Crystal; Case; Functional; Remark; Closest bonding distance of adsorbate W to surface Mo [Å]; Closest bonding distance of adsorbate Cl to surface Mo [Å]; Closest bonding distance of adsorbate O to surface Mo [Å]; Largest-magnitude change in W-O bond length on adsorption (signed) [Å]; Largest-magnitude change in W-Cl bond length on adsorption (signed) [Å]
WOCl4 on unpassivated, bare Mo(110); coverage 0.89 per nm², intact; r2SCAN+rVV10; "partly dissociated, with a bond stretched by over 18%; at best metastable, as a reacted form is lower in r2SCAN+rVV10"; 2.52; 2.56; 2.13; 0.429; 0.272